Calculated properties

Li$_{2}$ScBr$_{5}$ [Cm, no. 8] by r2SCAN+rVV10 → enthalpy of formation -1.73 eV atom⁻¹
Ba$_{8}$Sb [I4/mmm, no. 139] by DFT (r2SCAN) → EFG tensor eigenvalue V$_{zz}$ for Sb -15.0 ×10²¹ V/m², quadrupole asymmetry parameter for antimony 0.07, Sb NQCC (absolute value) 197 MHz, highest NQR transition frequency for Sb 59.1 MHz
CsRbTe$_{5}$ [Cm, no. 8] by r2SCAN+rVV10 → CBM effective mass 0.26 m₀
Ti6ZnAl [P4/mmm] by DFT (r2SCAN) → net magnetization 0.00 μB per atom
SrAu$_{2}$SnS$_{4}$ [I222, no. 23] by r2SCAN+rVV10 → first-neighbor distance r(Au–S) 2.32 angstrom, first-neighbor distance r(Sn–S) 2.43 angstrom, first-neighbor distance r(Sr–S) 3.05 angstrom
VW$_{2}$MoCr [P2$_{1}$/m, no. 11] by DFT (r2SCAN) → elastic modulus c$_{11}$ 409 GPa, elastic modulus c$_{12}$ 149 GPa, elastic modulus c$_{13}$ 163 GPa, elastic modulus c$_{22}$ 400 GPa, elastic modulus c$_{23}$ 185 GPa, elastic modulus c$_{33}$ 377 GPa
Rb5Pu3O12 [P-62m] by r2SCAN+U → magnitude of m$_{s}$(Pu) with SOC 1.51 Bohr magnetons, total spin moment (SOC included) 4.67 μB per formula unit
Fe$_{3}$CoGa [Cm, no. 8] by DFT (r2SCAN) → elastic modulus c$_{44}$ 80.9 GPa, elastic modulus c$_{55}$ 62.9 GPa, elastic modulus c$_{66}$ 77.1 GPa, elastic modulus c$_{15}$ -20.8 GPa, elastic modulus c$_{25}$ 42.1 GPa, elastic modulus c$_{35}$ -19.6 GPa
YCo$_{6}$Sn$_{6}$ [Immm, no. 71] by DFT (r2SCAN) → DOS at E$_{F}$ with SOC 0.51 per eV per atom
C$_{18}$H$_{16}$ClNO [P2$_{1}$, no. 4] by r2SCAN+rVV10 shifted to the HSE06 gap → static refractive index n(0) 1.78, electronic contribution to the dielectric constant 3.16, refractive index at 589 nm 1.83, double refraction at long wavelengths 0.183, refractive-index anisotropy at 589 nm 0.219, Abbe value 21
C$_{2}$H$_{8}$N$_{4}$O$_{4}$Se [P-1, no. 2] by r2SCAN+rVV10 shifted to the HSE06 gap → principal refractive index at 589 nm (32° from b) 1.54, index of refraction at 4° to the a-axis for a wavelength of 589 nm 1.78, refractive index (589 nm, 52° from c) 1.79
ordered K$_{0.5}$Li$_{0.5}$PuTe$_{2}$ [Cmcm, no. 63] by r2SCAN+rVV10 → average Bader volume of K 22.8 Å3, average Bader volume of Li 3.7 Å3, average Bader volume of Pu 23.5 Å3, average Bader volume of Te 48.6 Å3
Li$_{3}$ClF$_{2}$ [Immm, no. 71] by DFT (r2SCAN) → effective mass of electrons along the crystallographic b axis 0.54 m₀, electron mass parallel to the c-axis 0.73 m₀, electron effective mass along the a axis 0.87 m₀
La$_{6}$HfO$_{12}$ [R-3, no. 148] by DFT (r2SCAN) → free-carrier plasma frequency 0.61 eV, root mean square (RMS) electron velocity on the Fermi surface 0.78 ×10⁵ m/s, interconnect figure of merit ρλ 112 ×10⁻¹⁶ Ω m², minimum plasma energy ħω_p 0.54 eV, plasma frequency along the direction where it is highest 0.73 eV, product of bulk resistivity and mean free path (ρ$_{0λ}$) along the optimal axis 83.3 ×10⁻¹⁶ Ω m²
Sr3PdCu [P21/m] by DFT (r2SCAN) → Bader partial charge averaged over Sr sites 1.12 e, Bader partial charge averaged over Pd sites -1.91 e, Bader partial charge averaged over Cu sites -1.45 e
SrYCu2 [Amm2] by DFT (r2SCAN) → optical absorption per unit volume of a small spherical particle in water between 400 and 700 nm 35 μm²/μm³, optical absorption per unit volume of a small spherical particle in water between 700 and 1350 nm 5.2 μm²/μm³